Computed values

When a neutral Zn-on-Se antisite (site 1 of 3) in trigonal Cd2Zn4S3Se3 (space group P3m1) (periodic cell with 48 atoms) is calculated with r2SCAN, the computed ε(lowest unoccupied) − ε(highest occupied) is 0.142 eV.